Simulation summary

compound; system; functional; remark; apparent activation energy relative to the separated neutral site and gas-phase H₂ [eV]; final-state energy, E_FS, with the bare neutral site and H₂ in the gas phase as the energy zero [eV]
O vacancy near the interface of SiO₂ on a Si₀.₅Ge₀.₅(001) layer strained to the Si lattice; 5.7 Å into the amorphous SiO2 from interface 1, total charge 0, reaction: Si-Si + H2 → Si-H + H-Si; HISS; "one path at one site in one model; not checked against measurements"; 2.37; -1.64